crystal & symmetry & case & theory & remark & highest optical phonon frequency at Γ [cm-1] \\
\hline
Zr$_{2}$PtS$_{6}$ & P$\bar{3}$m1, trigonal & +1% uniaxial strain parallel to [1$\bar{1}$00] & rVV10 & without LO-TO splitting & 335 \\
Sn$_{3}$GeSe$_{4}$ & Pm, monoclinic & -1.5% uniaxial strain parallel to [010] & r²SCAN+rVV10 & without LO-TO splitting & 212 \\
Ca$_{3}$MgO$_{4}$ & Cmmm, orthorhombic & +1.6% uniaxial strain parallel to [001] & DFT-r2SCAN & without LO-TO splitting & 532 \\
Ba$_{2}$Al$_{7}$Sn & P$\bar{4}$m2, tetragonal & - & PET-OMat-S (machine-learned potential) & without LO-TO splitting & 321 \\
InGa6P7 & Imm2 & - & DFT-PBEsol & without LO-TO splitting & 381 \\
KNaNb2O6 & Pm & -2.25% biaxial strain in the (001) plane & DFT-r2SCAN & without LO-TO splitting & 887 \\
CsCl-type SrTe & Pm-3m & - & vdW-DF3-opt2 & without LO-TO splitting & 80 \\
CdInPTe & R3m & - & DFT-PBEsol & without LO-TO splitting & 288 \\
NbSnS$_{2}$Se$_{2}$ & P$\bar{6}$m2, hexagonal & at 0.5 GPa & DFT (LDA) & without LO-TO splitting & 367 \\
SbAlB$_{2}$P$_{4}$ & Pm, monoclinic & same cell size and shape as GaAlB$_{2}$P$_{4}$ & DFT-r2SCAN & without LO-TO splitting & 723 \\
Be$_{3}$Cd$_{3}$S$_{5}$Se & P3m1, trigonal & - & DFT-PBEsol & without LO-TO splitting & 611 \\
NaInP$_{2}$Se$_{3}$S$_{3}$ & P1, triclinic & same cell size and shape as NaAlP$_{2}$Se$_{3}$S$_{3}$ & PET-OMat-S+D3(BJ) (machine-learned potential) & without LO-TO splitting & 559 \\
CuFe & Cmmm, orthorhombic & - & DFT-PBEsol & without LO-TO splitting & 287 \\
YSi2TaO8 & I-4m2 & - & PET-OMAD-S (machine-learned potential) & without LO-TO splitting & 1042 \\
MgGaTlSe2Te2 & C2 & +4.5% shear strain between [001] and [010] & DFT-r2SCAN & without LO-TO splitting & 259 \\
FeCo3Pd2 & P2/m & on the lattice of FeCo3Ni2 & DFT-r2SCAN & without LO-TO splitting & 361 \\
Mg$_{2}$PN$_{3}$ & Cmc2$_{1}$, orthorhombic & under biaxial strain of +1% in the (100) plane & DFT-PBEsol & without LO-TO splitting & 979 \\
GdGa$_{3}$O$_{6}$ & R3, rhombohedral & uniaxial strain ∥ [0001]: +2.4%, transverse dimensions constant & DFT-r2SCAN & without LO-TO splitting & 671 \\
Sc$_{4}$InAlN$_{6}$ & Amm2, orthorhombic & - & PET-OMat-S (machine-learned potential) & without LO-TO splitting & 618 \\
anhydrous copper nitroprusside (FeCuC$_{5}$N$_{6}$O) & - & under biaxial strain of -1.2% in the (001) plane & DFT-PBEsol & without LO-TO splitting & 2258 \\
K$_{2}$InH$_{5}$ & P4/mmm, tetragonal & - & DFT-r2SCAN & without LO-TO splitting & 1436 \\
SrAl2S4 & I422 & +1.6% biaxial strain in the (110) plane & DFT-PBEsol & without LO-TO splitting & 494 \\
K2GeH6 & P-3m1 & - & PET-OMat-S+D3(BJ) (machine-learned potential) & without LO-TO splitting & 1625 \\
CdZnSi$_{2}$As$_{4}$ & I$\bar{4}$, tetragonal & - & DFT-PBEsol & without LO-TO splitting & 389 \\
Mg2Zn3CdS2Se4 & P1 & -1.5% biaxial strain in the (100) plane & PET-OMat-S (machine-learned potential) & without LO-TO splitting & 345 \\
SrLaPd$_{2}$P$_{2}$ & P$\bar{3}$m1, trigonal & - & DFT-HSE06 & without LO-TO splitting & 278 \\
LaYAl$_{2}$ & P4/mmm, tetragonal & - & HISS & without LO-TO splitting & 223 \\
TlNa2PSe4 & I-42m & at 2 GPa & DFT-PBEsol & without LO-TO splitting & 417 \\
ScCuSSe & P3m1 & - & PET-OMat-S+D3(BJ) (machine-learned potential) & without LO-TO splitting & 365 \\
Au$_{2}$GeSe$_{3}$ & Imm2, orthorhombic & - & PET-MAD-S 1.6 (machine-learned potential) & without LO-TO splitting & 265 \\
AlTe & R$\bar{3}$m, rhombohedral & relaxed from R$\bar{3}$m & rev-vdW-DF2 & without LO-TO splitting & 430 \\
CsO$_{4}$Br & F$\bar{4}$3m, cubic & - & DFT-HSE06 & doubtful: two programs disagree under PBEsol; without LO-TO splitting & 901 \\